Calculated properties

TiAl$_2$ [P2$_1$/m] | GGA-PBEsol (remark: doubtful: it relaxed to a cell whose proportions differ from the given one's by over 8%) | phonon-limited resistivity at 300 K 34.0 μΩ cm
Ba$_2$SrMgS$_4$ [Cmmm] | r²SCAN | density 3.730 g/cm³ | mean distance to the nearest neighbour 2.885 Å | lattice constant a 8.644 Å | lattice constant b 12.12 Å | lattice constant c 4.376 Å | mean distance from the Mg site to its 6 nearest neighbours 2.941 Å